Calculated properties

* InGaZnO$_4$ (P2/m), point defect Ir$_\text{Ga}$, Ga and Zn ordered in rows, charge +2, atom: Ga with 5 O at 1.86 to 2.39 Å, 3.2 Å from the defect: r2SCAN ΔSCF (remark: such values missed their lab check, which had only other elements) Ga 2p BE shift vs. pristine crystal 0.87 eV, initial-state component of the gallium 2p XPS chemical shift, referenced to the defect-free host 0.94 eV, screening contribution to the Ga 2p binding-energy shift with respect to the pristine crystal -0.07 eV